DFT results

We ran LAK on r2SCAN geometries on an In atom (bonded to 5 O; 2.87 Å from the defect) at an O vacancy holding one H (charge -1; as H on metal; the missing O was bonded to 2 In and 1 Ga; nearest metals In at 1.4 Å, In at 2.1 Å, Ga at 2.7 Å, Ga at 3.2 Å and Zn at 3.2 Å) in a-InGaZnO4 at a low density of 5.53 g/cm³ (remark: such values missed their lab check, which had only other elements; a learned potential made the glass; it may ionize in a larger cell; metals trap two of the electrons, and in HSE06 such forms are almost never as stable as charge +1) and found that its ¹¹⁵In NMR quadrupolar coupling parameter C_Q is -85 MHz.